gas-phase dissociative ionization e⁻ + InCl2(NEt2) → InCl2 + NEt2⁺ (rearranged) + 2 e⁻
functional: ωB97M-V//ωB97X-D3(BJ)
remark: not checked against measurements
thermochemical threshold energy at 0 K: 7.48 eV

BF2(OH2)⁺ + F + 2e⁻ channel in electron ionization of gaseous BF3(OH2)
functional: CCSD(T)//ωB97X-D3(BJ)
remark: not checked against measurements
thermochemical threshold energy at 0 K: 13.12 eV